Calculated properties

[r²SCAN] In2AlSe4 [I-42m]: lattice constant a = 6.459 Å, lattice constant c = 9.933 Å, density = 4.589 g/cm³, mean distance to the nearest neighbour = 2.482 Å
[GGA-PBEsol] SrO2 (strontium peroxide) [Pnma], -1.6% biaxial strain in the (001) plane: lattice constant a = 8.050 Å, lattice constant b = 4.790 Å, lattice constant c = 5.279 Å, density = 3.903 g/cm³, mean distance to the nearest neighbour = 1.820 Å, shortest distance from O to its first shell of neighbours = 1.486 Å [measured: unstrained SrO2 (tetragonal, I4/mmm): density 4.78 g/cm³ (298 K)]
[r²SCAN] WAg [Pm-3m]: lattice constant a = 3.198 Å, density = 14.81 g/cm³, mean distance to the nearest neighbour = 2.769 Å, shortest distance from W to its first shell of neighbours = 2.769 Å, longest distance from W to its first shell of neighbours = 2.769 Å
[r²SCAN] Au2CdGeTe4 [Amm2]: lattice constant a = 4.613 Å, lattice constant b = 8.954 Å, lattice constant c = 12.32 Å, density = 7.112 g/cm³, mean distance to the nearest neighbour = 2.699 Å